## amorphous InGaZnO₄ (a-InGaZnO₄), O atom (bonded to 1 In and 2 Ga; 3.80 Å from the defect) at an O vacancy (charge 0; the missing O was bonded to 3 In and 1 Ga; nearest metals In at 1.7 Å, In at 2.2 Å, Ga at 2.2 Å, In at 2.3 Å and Ga at 3.5 Å)
DFT (r2SCAN) results
remark: such values missed their lab check; a learned potential made the glass; it may ionize in a larger cell
C_Q (e²qQ/h) of ¹⁷O: 5.22 MHz
asymmetry ηQ of the quadrupole coupling tensor: 0.04

## α-cristobalite SiO₂(101) with 4.9 single Si-OH groups per nm², periodic surface cell, 1.63 nm² in area
HSE06//r2SCAN+rVV10 results
energy of the highest occupied electronic state in the slab's upper half, with the vacuum level at zero: -9.19 eV
E_CBM − E_vac for the slab's top half: -1.40 eV